crystal	space group	method	longitudinal modulus used as AMSET input [GPa]
ilmenite SnCdO₃	No. 148	strained cells' stresses (r2SCAN)	218
Ag4SiO4	P42/n	strained cells' stresses (r2SCAN)	88